Simulation summary

When As substituting for Ge in MnP-type PtGe (space group Pnma) (1 in 16) is calculated with PBEsol, the mean density of states in a window of roughly ±0.4 eV centred on EF is 0.297 states/eV per atom.